According to r2SCAN meta-GGA, a self-localized electron in C1 Ca4 N4 in Pnma, No. 62 has a polaron binding energy of 0.39 eV, a depth of the level below the bottom of the conduction band of 1.86 eV, a lattice distortion energy of 1.47 eV and a migration barrier of 0.31 eV.
At the r2SCAN+rVV10 with HSE06 band edges level, Cu vacancy in Cu2InAlTe4 in I-42m shows a (0/−1) thermodynamic transition level above the valence band edge of 0.05 eV and a (0/−1) thermodynamic transition level below the conduction band edge of 1.15 eV.